First-principles data

When orthorhombic copper nickel oxide (Cu₂NiO₄) (space group Imma) is calculated with PBE, the longest distance from O to its first shell of neighbours is 1.985 Å.
When orthorhombic InLiOTe (space group Pmm2) is calculated with PBE, the longest distance from O to its first shell of neighbours is 2.172 Å.
When ZnSiO3 (space group Ibam) (+1% uniaxial strain along [010]) is calculated with PBEsol, the longest distance from O to its first shell of neighbours is 1.633 Å and the mean transverse strain is -0.415 %.
When orthorhombic tin zinc oxide (Sn₃ZnO₄) (space group Pmm2) is calculated with PBE+D3(BJ), the longest distance from O to its first shell of neighbours is 2.244 Å.